DFT results

| compound | space group | case | measured | method | work function [eV] |
|---|---|---|---|---|---|
| Hf6CN2 | P-31m | (101) surface | - | r2SCAN meta-GGA | 3.18 |
| BaAu2Zn2 | P4/nmm | (103) face | - | r2SCAN+rVV10 | 3.36 |
| SrInBi2 | P4/nmm | (201) face | - | r2SCAN+rVV10 | 3.77 |
| Ni2TiSi | P63/mmc | (10-12) face, nonmagnetic calculation | - | r2SCAN meta-GGA | 4.12 |
| FeCoSi | P-3m1 | (0001) face | - | r2SCAN meta-GGA | 4.23 |
| Sc3CdN | Pm-3m | (210) face | - | r2SCAN meta-GGA | 3.00 |
| PrNiGe3 | Cmmm | (111) face, nonmagnetic calculation | - | r2SCAN meta-GGA | 3.72 |
| L12 La3In | Pm-3m | (211) surface | - | r2SCAN meta-GGA | 2.94 |
| BiPdTe | P213 | (100) surface | - | r2SCAN meta-GGA | 4.50 |
| KSrBi2 | P4/mmm | (001) face | - | r2SCAN meta-GGA | 1.38 |
| HfZr4C4 | I4/m | (310) surface | - | r2SCAN meta-GGA | 3.39 |
| YPdCu | Cmcm | (021) surface | - | r2SCAN meta-GGA | 2.94 |
| Nb2Mn3Al | P63/mmc | (11-20) face | - | r2SCAN meta-GGA | 3.94 |
| NaZnGe | P21/c | (011) surface | - | r2SCAN meta-GGA | 2.46 |
| Ti2VPd | P4/mmm | (110) face | - | r2SCAN meta-GGA | 4.06 |
| BaAu2Bi2 | P21/m | (111) face | - | r2SCAN meta-GGA | 3.93 |
| Ir3Sn7 | Im-3m | (321) surface | - | r2SCAN meta-GGA | 4.47 |
| ScCo3Si2 | P6/mmm | (21-31) face, nonmagnetic calculation | - | r2SCAN meta-GGA | 4.61 |
| V5AlC2 | Immm | (013) face | - | r2SCAN meta-GGA | 3.90 |
| MgPtIn | Pnma | (201) face | - | r2SCAN meta-GGA | 3.89 |
| tetragonal ZrAl3 | - | (112) face | ZrAl3 (phase not stated): work function = 3.31 eV (1400 K, approximate) | r2SCAN meta-GGA | 4.09 |
| Lu3Pd | Pnma | (031) face | - | r2SCAN meta-GGA | 3.48 |
| ScPd7Si2 | I4/mmm | (116) face | - | r2SCAN meta-GGA | 4.70 |
| TlCu4Te3 | P4/mmm | (103) surface | - | r2SCAN meta-GGA | 4.55 |
| L10 PtCd | - | (110) face | - | r2SCAN meta-GGA | 4.43 |
| Hf4Al2CN | P-3m1 | (10-10) surface | - | r2SCAN meta-GGA | 3.85 |
| Sr5Ge3 | I4/mcm | (112) face | - | r2SCAN+rVV10 | 2.24 |
| Bi5Ga2O12 | C2/m | (100) face | - | r2SCAN+rVV10 | 5.01 |
| Mo2N | P63/mmc | (10-13) face | Mo2N (phase not stated): work function = 5.33 eV | r2SCAN meta-GGA | 4.25 |
| LaMg2Si2 | P4/mmm | (102) face | - | r2SCAN meta-GGA | 3.58 |
| Nb6OsPt | Pm-3 | (201) surface | - | r2SCAN meta-GGA | 4.12 |